Co2Ru2GeSi [P4mm] (on the lattice of Co2Ni2GeSi) was studied in r2SCAN meta-GGA, where its electronic DOS in a window of about ±0.2 eV centered on the Fermi energy equals 1.221 states/eV per atom, its single-crystal elastic constant C11 equals 448.4 GPa, its single-crystal elastic constant C12 equals 383.8 GPa, its single-crystal elastic constant C13 equals 292.5 GPa, its single-crystal elastic constant C33 equals 554.7 GPa and its single-crystal elastic constant C44 equals -5908 GPa.